Calculated properties

ωB97M-V//ωB97X-D3(BJ) gives the gas-phase abstraction WH2Cp2 + CH3 → WHCp2 + CH4 an Eckart transmission coefficient for the highest-energy transition state at 100 °C of 1.1, an Eckart transmission coefficient for the highest-energy transition state at 200 °C of 1, an Eckart transmission coefficient for the highest-energy transition state at 300 °C of 1 and an Eckart transmission coefficient for the highest-energy transition state at 400 °C of 1.
ωB97M-V//ωB97X-D3(BJ) predicts that the gas-phase addition of CH3OH to MoO2Br2 to form MoO(CH3O)(OH)Br2 has an Eckart transmission coefficient for the highest-energy transition state at 100 °C of 4.2, an Eckart transmission coefficient for the highest-energy transition state at 200 °C of 2.3, an Eckart transmission coefficient for the highest-energy transition state at 300 °C of 1.7 and an Eckart transmission coefficient for the highest-energy transition state at 400 °C of 1.5.
ωB97M-V//ωB97X-D3(BJ) predicts that gas-phase silyl group transfer between TiF4 and SiH4 producing Ti(SiH3)F3 and HF has an Eckart transmission coefficient for the highest-energy transition state at 100 °C of 1.5, an Eckart transmission coefficient for the highest-energy transition state at 200 °C of 1.3, an Eckart transmission coefficient for the highest-energy transition state at 300 °C of 1.2 and an Eckart transmission coefficient for the highest-energy transition state at 400 °C of 1.1.
ωB97M-V//ωB97X-D3(BJ) predicts that the gas-phase reaction TiCl4 + C6H5OH → Ti(OC6H5)Cl3 + HCl (second reactant: a molecular model of a phenolic hydroxyl; surface modeled: an oxidised carbon mask, or a resist) has an Eckart transmission coefficient for the highest-energy transition state at 100 °C of 1.7, an Eckart transmission coefficient for the highest-energy transition state at 200 °C of 1.4, an Eckart transmission coefficient for the highest-energy transition state at 300 °C of 1.3 and an Eckart transmission coefficient for the highest-energy transition state at 400 °C of 1.2.
ωB97M-V//ωB97X-D3(BJ) gives the gas-phase abstraction Ru(CH2CHCHCH2)(PhEt) + OH → Ru(cyclo[C(CHCH3)CHCHCHCHCH])(CH2CHCHCH2) + H2O (PhEt: ethylbenzene) an Eckart transmission coefficient for the highest-energy transition state at 100 °C of 1, an Eckart transmission coefficient for the highest-energy transition state at 200 °C of 1, an Eckart transmission coefficient for the highest-energy transition state at 300 °C of 1 and an Eckart transmission coefficient for the highest-energy transition state at 400 °C of 1.
ωB97M-V//ωB97X-D3(BJ) predicts that the gas-phase ligand exchange Ru(C2H5)Cp(CO)2 + AlCl3 → Ru(C2H5)Cl(CO)2 + AlCpCl2 has an Eckart transmission coefficient for the highest-energy transition state at 100 °C of 1, an Eckart transmission coefficient for the highest-energy transition state at 200 °C of 1, an Eckart transmission coefficient for the highest-energy transition state at 300 °C of 1 and an Eckart transmission coefficient for the highest-energy transition state at 400 °C of 1.
ωB97M-V//ωB97X-D3(BJ) predicts that gas-phase ligand exchange between SiH3N(CH3)2 and Al(C2H5)3 to give SiH2(CH2CH3)(N(CH3)2) and AlH(C2H5)2 has an Eckart transmission coefficient for the highest-energy transition state at 100 °C of 1, an Eckart transmission coefficient for the highest-energy transition state at 200 °C of 1, an Eckart transmission coefficient for the highest-energy transition state at 300 °C of 1 and an Eckart transmission coefficient for the highest-energy transition state at 400 °C of 1.
ωB97M-V//ωB97X-D3(BJ) predicts that the gas-phase reaction Hf(CH3O)3Cp + SiH3NHSiH3 → Hf(N(SiH3)2)(CH3O)2Cp + CH3OH (second reactant: a molecular model of an imide bridge; surface modeled: silicon nitride) has an Eckart transmission coefficient for the highest-energy transition state at 100 °C of 1, an Eckart transmission coefficient for the highest-energy transition state at 200 °C of 1, an Eckart transmission coefficient for the highest-energy transition state at 300 °C of 1 and an Eckart transmission coefficient for the highest-energy transition state at 400 °C of 1.
ωB97M-V//ωB97X-D3(BJ) gives the gas-phase reaction MoOF4 + Si(NH2)(OSiH3)3 → MoO(NH2)F3 + SiF(OSiH3)3 (second reactant: a molecular model of an amino group on oxide; surface modeled: silicon oxynitride) an Eckart transmission coefficient for the highest-energy transition state at 100 °C of 1, an Eckart transmission coefficient for the highest-energy transition state at 200 °C of 1, an Eckart transmission coefficient for the highest-energy transition state at 300 °C of 1 and an Eckart transmission coefficient for the highest-energy transition state at 400 °C of 1.
ωB97M-V//ωB97X-D3(BJ) gives gas-phase abstraction from SiH(CH3)3 by atomic oxygen to form SiH(CH2)(CH3)2 and OH an Eckart transmission coefficient for the highest-energy transition state at 100 °C of 4.2, an Eckart transmission coefficient for the highest-energy transition state at 200 °C of 2.5, an Eckart transmission coefficient for the highest-energy transition state at 300 °C of 1.9 and an Eckart transmission coefficient for the highest-energy transition state at 400 °C of 1.6.
ωB97M-V//ωB97X-D3(BJ) gives the gas-phase reaction RuO4 + SiCl(OSiH3)3 → RuO3(OSi(OSiH3)3)Cl (second reactant: a molecular model of a chloride; surface modeled: silica) an Eckart transmission coefficient for the highest-energy transition state at 100 °C of 1, an Eckart transmission coefficient for the highest-energy transition state at 200 °C of 1, an Eckart transmission coefficient for the highest-energy transition state at 300 °C of 1 and an Eckart transmission coefficient for the highest-energy transition state at 400 °C of 1.
ωB97M-V//ωB97X-D3(BJ) predicts that the gas-phase ligand-exchange reaction SiHCl3 + AlI3 → SiHCl2I + AlClI2 has an Eckart transmission coefficient for the highest-energy transition state at 100 °C of 1, an Eckart transmission coefficient for the highest-energy transition state at 200 °C of 1, an Eckart transmission coefficient for the highest-energy transition state at 300 °C of 1 and an Eckart transmission coefficient for the highest-energy transition state at 400 °C of 1.
ωB97M-V//ωB97X-D3(BJ) gives the gas-phase reaction Al(CH3CH(CH3)O)(CH3)2 + B(OH)(OSiH3)2 → Al(OB(OSiH3)2)(CH3CH(CH3)O)(CH3) + CH4 (second reactant: a molecular model of boron's hydroxyl; surface modeled: silica) an Eckart transmission coefficient for the highest-energy transition state at 100 °C of 1, an Eckart transmission coefficient for the highest-energy transition state at 200 °C of 1, an Eckart transmission coefficient for the highest-energy transition state at 300 °C of 1 and an Eckart transmission coefficient for the highest-energy transition state at 400 °C of 1.
ωB97M-V//ωB97X-D3(BJ) predicts that the gas-phase reaction Ru(C2H5)Cp(CO) + Si(OH)(OSiH3)3 → RuH(OSi(OSiH3)3)(C2H5)Cp(CO) (second reactant: a molecular model of a lone silanol; surface modeled: silica) has an Eckart transmission coefficient for the highest-energy transition state at 100 °C of 2.5, an Eckart transmission coefficient for the highest-energy transition state at 200 °C of 1.8, an Eckart transmission coefficient for the highest-energy transition state at 300 °C of 1.5 and an Eckart transmission coefficient for the highest-energy transition state at 400 °C of 1.3.
ωB97M-V//ωB97X-D3(BJ) predicts that the gas-phase ligand-exchange reaction SiHCl3 + Si2H6 → SiH2Cl2 + SiH3SiH2Cl has an Eckart transmission coefficient for the highest-energy transition state at 100 °C of 1, an Eckart transmission coefficient for the highest-energy transition state at 200 °C of 1, an Eckart transmission coefficient for the highest-energy transition state at 300 °C of 1 and an Eckart transmission coefficient for the highest-energy transition state at 400 °C of 1.
ωB97M-V//ωB97X-D3(BJ) predicts that the gas-phase reaction of RhCl(PF3)2 with NH3 giving the oxidative-addition product RhH(NH2)Cl(PF3)2 has an Eckart transmission coefficient for the highest-energy transition state at 100 °C of 1.7, an Eckart transmission coefficient for the highest-energy transition state at 200 °C of 1.4, an Eckart transmission coefficient for the highest-energy transition state at 300 °C of 1.2 and an Eckart transmission coefficient for the highest-energy transition state at 400 °C of 1.2.
ωB97M-V//ωB97X-D3(BJ) gives the gas-phase ligand exchange Pt(MeCp)(CH3)3 + AlH3 → PtH(CH3)3 + AlH2(MeCp) an Eckart transmission coefficient for the highest-energy transition state at 100 °C of 1, an Eckart transmission coefficient for the highest-energy transition state at 200 °C of 1, an Eckart transmission coefficient for the highest-energy transition state at 300 °C of 1 and an Eckart transmission coefficient for the highest-energy transition state at 400 °C of 1.
ωB97M-V//ωB97X-D3(BJ) gives the gas-phase reaction WCl5 + SiF(OSiH3)3 → WCl4F + SiCl(OSiH3)3 (second reactant: a molecular model of a fluoride; surface modeled: silica) an Eckart transmission coefficient for the highest-energy transition state at 100 °C of 1, an Eckart transmission coefficient for the highest-energy transition state at 200 °C of 1, an Eckart transmission coefficient for the highest-energy transition state at 300 °C of 1 and an Eckart transmission coefficient for the highest-energy transition state at 400 °C of 1.
ωB97M-V//ωB97X-D3(BJ) gives the gas-phase ligand-exchange reaction RhCl(CO)2 + Si2H6 → RhH(CO)2 + SiH3SiH2Cl an Eckart transmission coefficient for the highest-energy transition state at 100 °C of 1, an Eckart transmission coefficient for the highest-energy transition state at 200 °C of 1, an Eckart transmission coefficient for the highest-energy transition state at 300 °C of 1 and an Eckart transmission coefficient for the highest-energy transition state at 400 °C of 1.
ωB97M-V//ωB97X-D3(BJ) gives the gas-phase reaction Al(CH3CH(CH3)O)(CH3)2 + HOSiH2OSiH2OH → Al(OSiH2OSiH2OH)(CH3)2 + CH3CH(CH3)OH (path: proton relay through the neighboring OH; second reactant: a molecular model of a pair of neighbouring silanols; surface modeled: silica) an Eckart transmission coefficient for the highest-energy transition state at 100 °C of 1, an Eckart transmission coefficient for the highest-energy transition state at 200 °C of 1, an Eckart transmission coefficient for the highest-energy transition state at 300 °C of 1 and an Eckart transmission coefficient for the highest-energy transition state at 400 °C of 1.
ωB97M-V//ωB97X-D3(BJ) gives the gas-phase reaction of Ru(CO)4 with HCl giving the oxidative-addition product RuHCl(CO)4 an Eckart transmission coefficient for the highest-energy transition state at 100 °C of 1, an Eckart transmission coefficient for the highest-energy transition state at 200 °C of 1, an Eckart transmission coefficient for the highest-energy transition state at 300 °C of 1 and an Eckart transmission coefficient for the highest-energy transition state at 400 °C of 1.
ωB97M-V//ωB97X-D3(BJ) gives the gas-phase silylation InCl3 + SiH2Cl2 → In(SiHCl2)Cl2 + HCl an Eckart transmission coefficient for the highest-energy transition state at 100 °C of 3, an Eckart transmission coefficient for the highest-energy transition state at 200 °C of 1.9, an Eckart transmission coefficient for the highest-energy transition state at 300 °C of 1.5 and an Eckart transmission coefficient for the highest-energy transition state at 400 °C of 1.4.
ωB97M-V//ωB97X-D3(BJ) gives gas-phase silyl group transfer between SiH3N(CH3)2 and Si2H6 producing CH3N(CH3)SiH2SiH3 and SiH4 an Eckart transmission coefficient for the highest-energy transition state at 100 °C of 1.1, an Eckart transmission coefficient for the highest-energy transition state at 200 °C of 1, an Eckart transmission coefficient for the highest-energy transition state at 300 °C of 1 and an Eckart transmission coefficient for the highest-energy transition state at 400 °C of 1.
ωB97M-V//ωB97X-D3(BJ) gives the gas-phase protolysis Ir(EtCp)(chd) + HCOOH → Ir(HCOO)(chd) + EtCpH (EtCpH: 1-ethylcyclopentadiene, chd: 1,3-cyclohexadiene) an Eckart transmission coefficient for the highest-energy transition state at 100 °C of 3.6, an Eckart transmission coefficient for the highest-energy transition state at 200 °C of 2.2, an Eckart transmission coefficient for the highest-energy transition state at 300 °C of 1.7 and an Eckart transmission coefficient for the highest-energy transition state at 400 °C of 1.5.